DFT results

Formula & Method & Remark & Distance to the closest Re atom at the transition state for the easiest surface hop [Å] & Height h at the TS of the most favorable hop, above the top atom of the clean surface [Å] & q_Bader at the saddle point of the easiest hop [e] & Adatom local spin magnetic moment, magnitude, by Hirshfeld analysis at the saddle of the minimum-barrier hop [Bohr magnetons] \\
\hline
single Cr adatom on the Re(0001) surface & r²SCAN+rVV10 & functionals disagree on its spin & 2.58 & 2.16 & 0.52 & 4.24 \\